Ge5SSe4 (space group C2/m) was studied in G₀W₀@HSE06 with spin-orbit coupling, where its inversion energy by G0W0 (negative if inverted) equals 0.09 eV and its margin of the class by G0W0 equals 0.09 eV.